Computed values

compound, symmetry, system, expt., theory, remark, result
ZrTiAg, -, "(100) slab, about 9 Å thick, with Li for the outermost Ag", -, DFT (LDA), -, work function 2.77 eV
LaNiGe2, Pnma, -, -, DFT (PBEsol), -, mean atomic volume 19.0 Å^3/atom
Hf4Zr2CN5, C2/m, "neutral Hf monovacancy (V_{Hf}), 36-atom cell, from the pure elements", -, DFT (r2SCAN), doubtful, formation energy E_f 2.63 eV
CuIrS2, C2/m, "(100) face, 5.8 Å film", -, DFT (r2SCAN), "doubtful: the cells may differ in a second way, such as a distortion that only some of them made, so their differences needn't come from the stated change", ionisation energy 4.39 eV
Li2AgMnCl6, P1, "neutral Mn-on-Li antisite (site 2 of 2), 30-atom cell", -, HISS, -, calculated largest E_g near the Fermi energy 3.195 eV; calculated gap between the highest occupied and lowest unoccupied levels 0.776 eV; total spin magnetic moment of the cell 18 μ_B; maximum local spin moment 4.617 μ_B
Co3Cu3Ni2, P2/m, -, -, SevenNet-l3i5 (machine-learned potential), -, ΔH_f 0.06 eV atom⁻¹
K2MnH6, Fm-3m, -, -, vdW-DF-cx+SOC, doubtful, harmonic average of the effective mass of holes over crystal directions 2.401 mₑ
La2Co2Ge2N, C2/m, "(010) face, 5.9 Å film", -, DFT (PBEsol), -, specific surface energy 1.58 J/m^2
NbV2Sn2S10, P-3m1, "Sb substituting for Sn, 1 in 6", -, HSEsol, -, total spin magnetic moment of the cell 6.006 μ_B; maximum local spin moment 1.195 μ_B
Au2Cu3Zn3, Pmmm, -, -, r2SCAN+SOC, -, density of states within about 0.4 eV of the Fermi energy 0.272 states/eV per atom
GaAl2N3, C2/m, "(100) face, 18.5 Å film", -, optB88-vdW, doubtful: it includes the strain energy of another functional's geometry, specific surface energy 1.23 J/m^2
Pd3NiSi4, Pm, "neutral antisite Ni on the Pd sublattice (Ni_{Pd}) (site 3 of 3), 32-atom cell", -, DFT (r2SCAN), -, mean radial shift ⟨Δr⟩ of the defect's first neighbours (negative if inward) -0.057 Å; maximum change in position of a host atom 0.114 Å
VCrPt6, P4/mmm, -, -, DFT (PBEsol), -, density of states within about 0.4 eV of the Fermi energy 0.973 states/eV per atom; electron spin polarization in an energy window around E_F 54.20 %; maximum local spin moment 2.934 μ_B; orbital moment m_orb of the most strongly magnetic element 0.128 μ_B; enthalpy of mixing ΔH_mix from the Pm-3m end members VPt3 and CrPt3 -20.49 meV atom⁻¹
PdFeCl4, I-4, -, -, DFT (r2SCAN), -, maximum local spin moment 3.678 μ_B
Hf2IrSi2, P4/mbm, -, -, DFT (LDA), -, density of states within about 0.4 eV of the Fermi energy 0.367 states/eV per atom
Pb2SnTeSe2, Cm, -, -, PET-OMAD-S (machine-learned potential), -, mean atomic volume 29.3 Å^3/atom
Ca3ZnAl3Sn2, P31m, -, -, hybrid DFT (HSE06), -, density of states within about 0.4 eV of the Fermi energy 0.273 states/eV per atom
ordered Cd0.8Zn0.2S0.8Te0.2, Imm2, "(100) face, 8.3 Å film", -, DFT (PBEsol), -, ionisation energy 5.14 eV
Ga2TaSbO8, Cmmm, "Sn atom occupying a Ga lattice site (Sn_{Ga}), 1 in 8", -, DFT (PBEsol), doubtful, total spin magnetic moment of the cell 0.177 μ_B; maximum local spin moment 0.035 μ_B
Mg4Hf4CuAg3Zn4, P-43m, -, -, DFT (PBEsol), -, mean atomic volume 17.2 Å^3/atom
Ge3Se2S, Amm2, -, -, PET-MAD-S 1.6 (machine-learned potential), doubtful: it includes the strain energy of another functional's geometry, enthalpy of mixing ΔH_mix from the Amm2 end members GeS and GeSe 6.860 meV atom⁻¹
PdAu2Sn4, C2/m, "(010) face, 6.3 Å film", -, HSE12s, -, calculated band gap E_g 0.00 eV
ZnSe (zinc selenide), P42/mnm, "(001) face, 12.0 Å film", ZnSe (F-43m): electron affinity = 4.09 eV (300 K), hybrid DFT (HSE06), -, EA 3.42 eV
ordered In0.6Al0.4As0.2Sb0.8, I-4m2, "(100) face, 8.9 Å film", -, WC, -, EA 3.91 eV
D019 Ni3In, -, -, -, DFT (PBEsol), -, net magnetic moment μ 0.12 Bohr magnetons per atom
RbNaMgO2, C2/c, "(001) face, 6.9 Å film", -, DFT (PBEsol), -, specific surface energy 0.75 J/m^2
Au2Cu8Si, C2/m, "(100) surface, 12.7 Å film", -, hybrid DFT (HSE06), -, calculated band gap E_g 0.00 eV
perovskite LuGaO3, -, "(100) face, 5.5 Å film", -, r2SCAN+D4, -, specific surface energy 1.68 J/m^2
Zr2RuZn, P4/mmm, "Pt atom occupying a Ru lattice site (Pt_{Ru}), 1 in 8", -, DFT (r2SCAN), -, ΔE_sub -0.37 eV
V3Mo, Cmcm, "(010) face, 16.8 Å film", -, DFT (PBEsol), -, specific surface energy 2.83 J/m^2
ordered Sr1.5Ca0.5Zn, P4mm, "(110) face, 5.4 Å film", -, hybrid DFT (HSE06), doubtful: it includes the strain energy of another functional's geometry, specific surface energy 0.45 J/m^2
Ta5Ru, P4/mmm, "(110) face, 11.3 Å film", -, PET-OMat-S (machine-learned potential), -, specific surface energy 2.38 J/m^2